At the r2SCAN+rVV10 level, a slab model of the monoclinic HfO$_2$ (010) surface (P21/c, free-standing, 6 cation layers) (ε$_{xx}$ = ε$_{yy}$ = -3%, clean slab) (remark: not checked against measurements; the k-mesh can miss a band edge) shows an electron affinity (from the bulk band edge, mean of both faces) of 3.77 eV. According to r2SCAN+rVV10, an isolated slab with 6 metal-atom layers built from bulk P42/nmc ZrO$_2$ in the (110) orientation (2 adsorbed NH$_3$ per face per 26 Å² surface unit cell, indices based on a 3.6 × 3.6 × 5.2 Å unit cell) (remark: not checked against measurements; it may have no barrier to the lower form; sensitive to the arrangement of H; only metastable; the k-mesh can miss a band edge) has an electron affinity (from the bulk band edge, mean of both faces) of 0.90 eV.